Calculated properties

Crystal; System; Method; Remark; Stable charge across the gap of Si0.5Ge0.5 [e]
O vacancy near the interface of SiO2 on Si0.5Ge0.5(001) strained to Si; 4.5 Å from interface 2 in a-SiO2, coordinated by 2 Si; TASK; "one site in one model; shallow levels aren't counted"; 0.00
Si dangling bond (backed by one Ge, one O and one Si) near the interface of HfO2/SiO2 on Si0.5Ge0.5(001) strained to Si; 0.6 Å from interface 1 into the Si0.5Ge0.5, whose upper (001) face abuts SiO2; HSE06; "one site in one model; shallow levels aren't counted"; 0.00